DFT results

crystal, symmetry, system, theory, remark, result, experiment
tetragonal Sc₂LuLaO₆, "P4/mmm, #123", -, SevenNet-0 (machine-learned potential), -, formation enthalpy -3.17 eV per atom, -
Rb4HCl3, P4/mmm, -1.5% biaxial strain in the (100) plane, PET-MAD-S 1.6 (machine-learned potential), -, volume 34.1 Å³/atom, -
trigonal Ga₂InAs₃, "P3m1, #156", -, PET-OMat-S+D3(BJ) (machine-learned potential), -, shear modulus (VRH average) 30.79 GPa; E_Hill 78.93 GPa; single-crystal elastic constant C11 105.0 GPa; single-crystal elastic constant C12 38.49 GPa; single-crystal elastic constant C13 33.30 GPa; single-crystal elastic constant C33 122.8 GPa, -
trigonal Al₂NP, "P3m1, #156", -, DFT (PBE), -, volume 15.2 Å³/atom, -
SiO2, Ima2, -, DFT (r2SCAN), doubtful: it includes the strain energy of another functional's geometry, formation enthalpy -3.04 eV per atom, "SiO2 (alpha, P3121): formation enthalpy -910.94 kJ/mol, or -3.1471 eV/atom (298 K)"
monoclinic ZnPdSr₂Si₆, "Cm, #8", at p = 20 GPa, DFT (PBE), -, cell parameter a 10.26 Å; b 4.145 Å; lattice constant c 8.213 Å; D_calc 5.340 g/cc; average nearest-neighbour interatomic distance 2.488 Å; shortest bond length from Si to its first coordination sphere 2.324 Å, -
tetragonal Zr₂PbSrO₆, "P4/mmm, #123", -, HSEsol, -, calculated minimum vertical band gap 4.369 eV, -
cubic Al₄ZnCdO₈, "F4̄3m, #216", at p = 20 GPa, WC, -, orientationally averaged effective hole mass (harmonic average) 0.927 m_0, -